Computed values

Calculations on Pd2Ni3In3 (No. 189) with AM05 yield a calculated band-gap energy of 0.0 eV. Calculations on AlBr2 (No. 12) (at the lattice parameters of GaBr2) with DD-RSH-CAM yield a calculated band-gap energy of 5.1 eV. With HSE06, we obtain for AgIn2NiBiSb (No. 5) (under 4 GPa) a calculated band-gap energy of 0.0 eV. Calculations on FeCoNi2 (No. 123) ((001) biaxial strain, ε = +1%) with r2SCAN+SOC yield a calculated band-gap energy of 0.0 eV. With HSE06, we obtain for Ti4Cr (No. 87) ((001) in-plane biaxial strain of +3%, no out-of-plane cell relaxation) a calculated band-gap energy of 0.0 eV. With DD-r2SCANH, we obtain for AsS2 (No. 4) a calculated band-gap energy of 2.2 eV. Calculations on PbS (No. 11) (under 1.5 GPa) with DD-RSH-CAM yield a calculated band-gap energy of 1.1 eV. In the lab, PbS (Fm-3m) at ambient pressure shows a band gap of 0.41 eV (bulk). With HISS+SOC, we obtain for SiGe7 (No. 156) a calculated band-gap energy of 0.9 eV.